crystal  space group  method  result
La5C2Cl9  P-1  r2SCAN meta-GGA  hole mass (at 11° from c) 6.2 m_e; hole mass (at 15° from the normal to the bc plane) 42 m_e
AgVF5  C2/c  r2SCAN+U  hole mass (along b) 3.5 m_e; hole mass (along c) 3.8 m_e
CuPt-ordered In₀.₅Ga₀.₅P  -  r2SCAN meta-GGA  hole mass (in the ab plane) 0.30 m_e; hole mass (along c) 1.2 m_e
AcCuP₂Zn  #156  r2SCAN meta-GGA  hole mass (in the ab plane) 0.32 m_e; hole mass (along c) 0.71 m_e
Li4CrNbTe2O12  P1  r2SCAN meta-GGA  hole mass (at 11° from [1−10]) 2.8 m_e; hole mass (at 6° from [110]) 3.8 m_e; hole mass (at 7° from the normal to the ab plane) 20 m_e
SiH2  P21/m  r2SCAN+rVV10  hole mass (at 2° from [101]) 0.67 m_e; hole mass (along b) 1.1 m_e; hole mass (at 19° from [10−1]) 23 m_e
Tl3MnSb2S6  P-1  r2SCAN meta-GGA  hole mass (at 17° from [11−1]) 0.46 m_e; hole mass (at 15° from [101]) 0.92 m_e; hole mass (at 25° from [011]) 2.9 m_e
Cd₂CoNa₃O₆  #12  r2SCAN+U  hole mass (along b) 2.5 m_e; hole mass (at 7° from a) 5.0 m_e; hole mass (at 7° from the normal to the ab plane) 10 m_e